Simulation summary

We ran DFT-r2SCAN on an extra W atom in organosilicate glass (SiCOH) whose bridges are one-quarter CH2 (charge state 0, averaged over the lowest-energy site in each cell) (remark: this method missed its lab check; the glass is a bond-switching model) and found that its distance from W to its nearest atom is 1.68 Å.